1. Rh4PtAl5 (P4/mmm): hybrid DFT (HSE06) electronic density of states near the Fermi level (within about 0.2 eV) 0.203 states/eV per atom
2. intermetallic CrPd4Au4(100) slab (#139), 8.4 Å thick film: HSEsol (remark: not the ground state) net magnetic moment μ 0.4 μB per atom
3. intermetallic WMo3 (#10), neutral N interstitial defect (N_i), 32-atom host supercell: r2SCAN+SOC electronic density of states near the Fermi level (within about 0.4 eV) 0.588 states/eV per atom
4. Cd1 Sb2 Si1, film with its surfaces parallel to the (110) planes, ≈9-Å-thick layer, indices in the ordered crystal's lattice basis: DFT (r2SCAN) E_vac − E_CBM 4.5 eV
5. Ag2 Cd1 S3 Se1 Si1(010) slab (#8), 15.7 Å thick film: hybrid DFT (HSE06) E_surf 0.3 J m-2
6. As4 Ga2 In3 P1 (#8), neutral Ga antisite on the As site (Ga_As) (site 2 of 4), 30-atom host supercell: hybrid DFT (HSE06) theoretical ε(lowest unoccupied) − ε(highest occupied) 0.000 eV
7. Mg2PtSn (P63/mmc): PET-OMat-S (machine-learned potential) bulk modulus K 86 GPa
8. C1 La1 Si2 V2 (#123), Pb at the Si position (Pb_Si), 1 out of 8: OFR2 (remark: doubtful: it includes the strain energy of another functional's geometry) substitution energy E_sub 1.8 eV
9. sodium lithium tin bromide (NaLiSn2Br6) (#146): hybrid DFT (HSE06) theoretical largest gap near EF 3.591 eV, theoretical ε(lowest unoccupied) − ε(highest occupied) 3.591 eV
10. Am1 F2 O2 Rb1(11-20) slab (#166), 8.5 Å thick film: DFT-PBEsol avg. NN distance rNN 2.156 angstrom, film thickness t from the outermost nuclear positions 6.802 angstrom, shortest interatomic distance 1.816 angstrom
11. Sr3VSi2O8 (P-3m1), P substituting for Si, 1 in 6: BEEF-vdW maximum local spin moment 2.760 Bohr magnetons
12. As1 Cr1 Se1 (#29), neutral Se antisite on the Cr site (Se_Cr), 24-atom supercell, elemental reference states: DFT-PBEsol ΔEf 1.2 eV
13. intermetallic Pt2CuAl3 (#115), Sn at the Al position (Sn_Al) (next to 4 Pt), 1 out of 12: hybrid DFT (HSE06) (remark: doubtful: it includes the strain energy of another functional's geometry) substitution energy E_sub 0.9 eV
14. intermetallic Pt4In3Ga (#69): DFT (r2SCAN) electronic density of states near the Fermi level (within about 0.4 eV) 0.360 states/eV per atom
15. scandium titanium nitride (ScTiN) (#62): r2SCAN+D3(BJ) V/N 14 A^3/atom
16. CrMnAl2 (P4mm): hybrid DFT (HSE06) electronic density of states near the Fermi level (within about 0.2 eV) 0.287 states/eV per atom, ⟨vF⟩ 3.713 10⁵ m/s
17. intermetallic Pt2Al3 (#164), W at the Pt position (W_Pt), 1 out of 18: SCAN electronic density of states near the Fermi level (within about 0.4 eV) 0.287 states/eV per atom
18. lutetium scandium tantalum oxide (LuScTa2O8) (#5), neutral O vacancy (V_O) (site 1 of 4), 24-atom supercell, elemental reference states: DFT-PBEsol ΔEf 5.9 eV
19. Fe4Co3PtNi2 (P4mm): EAM (force field) V/N 11 A^3/atom
20. CuAl5, (110) film, about 9 Å thick ({111} on the underlying cubic axes), with Ga for the outermost Al: hybrid DFT (HSE06) theoretical energy band gap 0.0 eV
21. intermetallic NiAg2Cu4(11-20) slab (#160), 4.0 Å thick film: WC (remark: doubtful) electronic density of states near the Fermi level (within about 0.2 eV) 0.499 states/eV per atom, spin polarisation in the vicinity of the Fermi level -38.32 %
22. Ge1 Mg6 Si3 (#38): PET-OMAD-S (machine-learned potential) V/N 19 A^3/atom
23. intermetallic TaNbNi2Pt2 (#25): DFT-PBEsol ρ 15.21 g/cc, avg. NN distance rNN 2.647 angstrom, unit-cell parameter a 3.744 angstrom, lattice parameter b 8.211 angstrom, unit-cell parameter c 5.548 angstrom, average bond length from Nb to its 12 closest atoms 2.723 angstrom
24. titanium germanide (Ti3Ge) (#223): hybrid DFT (HSE06) electronic density of states near the Fermi level (within about 0.4 eV) 1.076 states/eV per atom